DFT results

SevenNet-0 (machine-learned potential) predicts that ScIrO4 (scandium iridium oxide) [P2_1/c, No. 14] has a lowest optical phonon at the zone centre (negative if imaginary) of 71.00 cm⁻¹. DFT-r2SCAN gives the (100) face of O1 Se1 U1 [P4/nmm, No. 129] (film 5.7 angstroms in thickness) an electron affinity of 4.11 eV. BEEF-vdW predicts that the (101) face of BaScAs (barium scandium arsenide) [P4/nmm, No. 129] (film 7.9 angstroms in thickness) has a density of states within about 0.2 eV of the Fermi level of 1.251 states/eV per atom. DFT-PBEsol gives Ir substituting for Pt (site 5 of 6) in Pt6Pd4Si5 [C2] (1 in 12) a substitution energy of 0.03 eV. DFT-r2SCAN predicts that the (11-20) face of Hg1 In4 P4 S1 [R3m, No. 160] (film 6.2 angstroms in thickness) has a surface energy of 0.66 J/m2. rVV10 gives ordered Sn0.75Ge0.25Te [Amm2, No. 38] (remark: doubtful: it relaxed to a cell whose proportions differ from the given one's by over 8%) a density of states within about 0.4 eV of the Fermi level of 0.255 states/eV per atom and an energy of mixing from GeTe and SnTe in the I4/mmm structure of 8.195 meV/atom. PBEsol+DMFT gives Cr8Co intermetallic [C2/m, No. 12] a largest lasting moment of a d shell in the paramagnet of 0.839 μB, a largest instantaneous moment of a d shell of 1.981 μB and a mass enhancement of the quasiparticles of 1.683. MGGAC gives MgZr6Bi2 intermetallic [P-62m, No. 189] a density of states within about 0.2 eV of the Fermi level of 0.568 states/eV per atom. DD-RSH-CAM predicts that Si substituting for P in FePO4 [C2] (1 in 4) has a computed widest gap near the Fermi level of 4.798 eV, a computed gap between filled and empty levels of 2.565 eV, a net spin moment of the cell of 1 μB and a largest spin moment on one atom of 4.251 μB. MACE-MPA-0 (machine-learned potential) predicts that a neutral oxygen vacancy in Ir2HgO6 (iridium mercury oxide) [P-31m, No. 162] (27-site supercell, all Δμ = 0 relative to the elemental phases) has a defect formation energy of 2.51 eV. rev-vdW-DF2 predicts that copper replacing silver (4-fold site) in Ba2PdAg3Sb4 (barium palladium silver antimonide) [P-4m2, No. 115] (1-in-12 replacement) (remark: doubtful: it includes the strain energy of another functional's geometry) has a substitution energy of 0.05 eV. DFT-HSE06 predicts that the (11-20) face of HfCuZn intermetallic [P-6m2, No. 187] (film 10.7 angstroms in thickness) has a density of states within about 0.2 eV of the Fermi level of 0.617 states/eV per atom. HSE12s gives Mn2FePtNi4Pd4 [P1] (remark: doubtful: it includes the strain energy of another functional's geometry) an energy of mixing from Mn2FePtNi8 and Mn2FePtPd8 in the Cm structure of -113.0 meV/atom. PET-OMat-S (machine-learned potential) predicts that a neutral nickel vacancy in NbNiSi (niobium nickel silicide) [Imma, No. 74] (36-site supercell, all Δμ = 0 relative to the elemental phases) has a defect formation energy of 2.10 eV. DFT-HSE06 gives the (110) face of MnCo3Ga4 intermetallic [P4/mmm, No. 123] (film 7.9 angstroms in thickness) a density of states within about 0.2 eV of the Fermi level of 0.194 states/eV per atom, a spin polarisation near the Fermi level of 10.37 % and a largest spin moment on one atom of 4.022 μB. vdW-DF3-opt2 predicts that K3Ag3SbAs [R3m] has a volume of 28.7 Å³/atom.